formula  case  theory  remark  solute-induced increase in specific grain boundary resistance [fΩ m²]  AR [fΩ m²]  average electron reflection coefficient [%]  Landauer conductance divided by cross-sectional area [×10¹⁵ S/m²]
substitutional Cl (on Si) at the (101) twin interface in Strukturbericht C54 TiSi2  solute coverage 2.49 nm⁻², axes a < b < c  PBEsol + Landauer transport  the same calculation in r2SCAN missed its lab check on pure metals' clean boundaries; the solute hardly binds there; the solute's site lies off the boundary plane; may not be converged  0.171  1.14  42.3  0.3707
Ta segregated to the Σ11 (332)[1-10] symmetric tilt GB in face-centred cubic Cu  dopant on Cu site, 3.34 dopant atoms/nm²  r2SCAN + Landauer transport  this method missed its lab check on pure metals' clean boundaries; may not be converged  0.295  0.478  34.9  0.7307
Ag-doped Σ11(113)[1-10] symmetric tilt grain boundary in bcc Mo  dopant on Mo site, 1.01 dopant atoms/nm²  r2SCAN + Landauer transport  this method missed its lab check on pure metals' clean boundaries; may not be converged  0.024  0.882  51.8  0.5876
Cl solute at the bcc W Σ17(530)[001] STGB  dopant on W site, 3.42 dopant atoms/nm²  PBEsol + Landauer transport  the same calculation in r2SCAN missed its lab check on pure metals' clean boundaries; the solute changed the boundary's structure; may not be converged  0.29  1.68  60.8  0.3611
Ru at the grain boundary of a Σ3 (112)[1-10] symmetric tilt bicrystal of fcc Ir  dopant on Ir site, 2.76 dopant atoms/nm²  PBEsol + Landauer transport  the same calculation in r2SCAN missed its lab check on pure metals' clean boundaries; the solute hardly binds there; the solute's site lies off the boundary plane; may not be converged  0.023  0.586  54.1  0.9238
Ag substituting for Cu at the (211) twin boundary in θ-CuAl2  2.71 solute atoms per nm²  r2SCAN + Landauer transport  this method missed its lab check on pure metals' clean boundaries; may include another fault beside the boundary; may not be converged  0.018  0.932  47.0  0.5042
Cu at the grain boundary of a Σ3 (112)[1-10] symmetric tilt bicrystal of fcc Rh  dopant on Rh site, 5.65 dopant atoms/nm²  LAK + Landauer transport  the same calculation in r2SCAN missed its lab check on pure metals' clean boundaries; may not be converged  0.093  0.440  50.7  1.151
W substituting for Ni at the (011) twin boundary in MnP-type NiSi  3.01 solute atoms per nm²  LAK + Landauer transport  the same calculation in r2SCAN missed its lab check on pure metals' clean boundaries; may not be converged  0.39  2.27  56.0  0.2464
Ta substituting for Al at the Σ11 (113)[1-10] symmetric tilt grain boundary of L1₂ Al3Sc  segregant areal density 1.81 nm^-2  LAK + Landauer transport  the same calculation in r2SCAN missed its lab check on pure metals' clean boundaries; may not be converged  0  1.78  50.4  0.2832
P substituting for Si at the Σ9 (221)[1-10] symmetric tilt grain boundary in fluorite CoSi2  0.79 solute atoms per nm²  PBEsol + Landauer transport  the same calculation in r2SCAN missed its lab check on pure metals' clean boundaries; may not be converged  -0.090  1.80  59.7  0.3307
Ti substituting for Al at the Σ9 (221)[1-10] symmetric tilt grain boundary in CsCl-type NiAl  4.06 solute atoms per nm²  r2SCAN + Landauer transport  this method missed its lab check on pure metals' clean boundaries; a lower structure may exist; may not be converged  0.25  1.36  59.1  0.4332
Mg at the Σ3 (111)[1-10] symmetric tilt grain boundary (coherent twin) in fcc Al  substituting for Al, 1.21 solute atoms per nm²  r2SCAN + Landauer transport  this method missed its lab check on pure metals' clean boundaries; the solute hardly binds there; the solute's site lies off the boundary plane; may not be converged  0.007  0.143  16.7  1.165